- β-silicon nitride, interstitial Zr (Zr(i)) diffusion, path: the lowest for long-range travel along one line, charge +2: r²SCAN (remark: not checked against measurements) migration barrier 0.75 eV, migration volume (positive if pressure raises the barrier) -0.3 Å³
- titanium nitride (space group Fm-3m), vacancy-assisted W migration, on Ti's site, paired with a vacancy of Ti: optB86b-vdW on r2SCAN geometries (remark: not checked against measurements; activation energies built on it missed their lab check) migration barrier (in all three dimensions) 4.46 eV, top of the highest hop in which the guest moves (above the lowest guest-vacancy pair) 4.46 eV
- extra Si atom adsorbed on the terminating Si layer of ThSi2-type LaSi2(112), ideal cut, lowest-energy termination: RPBE (remark: the same calculation in r2SCAN missed its lab check on pure metals' adatoms; a lower path may exist; this ideal face wouldn't be stable in equilibrium) migration barrier (along [-110]) 1.30 eV
- CuAl2 (space group I4/mcm), Fe migration by the vacancy mechanism, on Al's site, paired with a vacancy of Al: PBEsol on r2SCAN geometries (remark: not checked against measurements; an upper bound; a lower path may be missing; activation energies built on it missed their lab check) migration barrier (within the (110) plane) 0.85 eV, upper bound on the migration barrier (in all three dimensions) 1.12 eV, top of the highest hop in which the guest moves (above the lowest guest-vacancy pair) 0.81 eV
- copper, v(Cu)-mediated Pt(Cu) diffusion, path: the lowest for long-range travel: r²SCAN migration barrier 1.19 eV
- Al adatom on Al-terminated L12 Al3Sc(210), ideal cut, lowest-energy termination: r²SCAN (remark: this method missed its lab check on pure metals' adatoms; this ideal face wouldn't be stable in equilibrium) migration barrier (along [001]) 0.12 eV, migration barrier (across [001]) 1.85 eV, migration barrier counted from the lowest metastable state on its path (across [001]) 1.79 eV
- cubic yttrium oxide, interstitial F (F(i)) diffusion, path: the lowest for long-range travel, charge -1: r²SCAN (remark: not checked against measurements) migration barrier 1.89 eV
- carbon (space group Fd-3m), interstitial Al (Al(i)) diffusion, path: the lowest for long-range travel, charge +1: HSE migration barrier 0.67 eV